Computed values

According to r2SCAN+rVV10, partially Br-substituted Ge(111):H (one H per top Ge atom, 4.8 H nm⁻² exchanged for Br) (cell area 1.25 nm²) (remark: from a provisional projection) has a bond-averaged Br-Ge ICOHP for added Br atoms with Ge coordination number 1 of -5.65 eV and a mean ICOBI per Br–Ge bond, added Br with 1 Ge neighbours of 0.91.